Computed values

At the r2SCAN+rVV10 level, a single layer of NbOI2-type NbOBr2 (at +2% strain along the metal-oxygen chain axis with the other axis held, uniform polarization reversal at fixed lattice, s is the path length over all atoms) (remark: not checked against measurements) shows a ΔE at s = 0.07 Å of 5.9 meV per 8-atom cell, a ΔE at s = 0.13 Å of 38.5 meV per 8-atom cell, a ΔE at s = 0.21 Å of 76.1 meV per 8-atom cell, a ΔE at s = 0.3 Å of 34.4 meV per 8-atom cell and a ΔE at s = 0.4 Å of 15.9 meV per 8-atom cell.